Simulation summary

Crystal, Case, Theory, Remark, ΔE_ads relative to the clean surface (positive = weaker adsorption) [eV]
HCOO adsorbed on Mo(110) precovered with 1.1 PhMe per nm², surface cell area 1.75 nm², optB88-vdW//rev-vdW-DF2, the same calculation in rev-vdW-DF2 missed its lab check on clean surfaces; the clean surface's cell may differ in width, -0.05
"adsorbed CH3CHOH on Ru(0001) bearing 1.3 preadsorbed 2,3-dimethylbutadiene (dmbd) molecules per nm²", "1.59 nm² cell, dmbd: 2,3-dimethylbutadiene", rev-vdW-DF2, this method missed its lab check on clean surfaces; the clean surface's cell may differ in width, 0.15
CH3O on the hfac-covered Rh(211) surface (1.7 hfac nm⁻²), "1.78 nm² cell, hfac: hexafluoroacetylacetonate", rev-vdW-DF2, this method missed its lab check on clean surfaces; the layer has a lower arrangement that the search missed; the search may have missed a lower arrangement of the layer; the clean surface's cell may differ in width, -0.04
Ir(EtCp)(CO)2 adsorbed on Ir(111) precovered with 5.6 CO per nm², surface cell area 1.61 nm², RPBE//rev-vdW-DF2, "the same calculation in rev-vdW-DF2 missed its lab check on clean surfaces; an adsorbate's ring lies on the surface, and has nearly left its metal; it binds differently on the clean surface", 1.38
SiH3SiH2 adsorbed on Si-terminated Mo3Si(110) with 8.9 × 10¹⁴ atoms/cm² of predeposited Si, surface cell area 1.35 nm², RPBE//rev-vdW-DF2, the same calculation in rev-vdW-DF2 missed its lab check on clean surfaces; an adsorbate has partly split, 0.80